First-principles data

interstitial H in a-InGaZnO$_4$ cooled at a rate of 3 K ps⁻¹, 168-atom supercell, sample 4
functional: HSE06
remark: a learned potential made the glass; not checked against measurements; the RPA puts such levels lower in energy
conduction band minimum minus the (+1/-1) transition level from the lowest formation energy over sites in each charge state (only the hydride included for -1): -0.93 eV
energy of the conduction band minimum relative to the (+1/-1) transition level, between each charge state's most favourable site: -0.74 eV